Q: What does r2SCAN + T-matrix and Boltzmann transport give for interstitial Mo in 4H-SiC [P63mc] (4H polytype, neutral, 1e20 defects/cm³, averaged over directions) (remark: this method missed its lab check)?
A: The phonon thermal conductivity at 300 K including only the defect's force-constant perturbation and not its mass is 231 W/(m·K).